| crystal | system | method | result |
|---|---|---|---|
| activated complex through which NbHCl4 and SiH4 exchange ligands in the gas phase to form NbH2Cl3 and SiH3Cl | on the S = 0 spin surface | ωB97X-D3(BJ) | Si-Cl distance (forming bond) 2.30 Å; Si-Cl Mayer bond order (forming bond) 0.66 |
| complex of SiHCl(CH3)2 with Al(CH3)2Cl formed when SiHCl2CH3 and Al(CH3)3 exchange ligands in the gas phase | singlet spin state | ωB97X-D3(BJ) | Si-Cl distance (bond that the reaction breaks) 3.77 Å; Si-Cl Mayer bond order (bond that the reaction breaks) 0.00; Al-C distance (bond that the reaction breaks) 3.92 Å; Al-C Mayer bond order (bond that the reaction breaks) 0.00; Si-C distance (bond that the reaction forms) 1.85 Å; Si-C Mayer bond order (bond that the reaction forms) 1.17 |